Calculated properties

Sn2Ru [I4/mcm, #140] by r²SCAN -> rms vibrational amplitude of ruthenium along a single axis at T = 298 K 0.085 Å, rms vibrational amplitude of tin along a single axis at T = 298 K 0.080 Å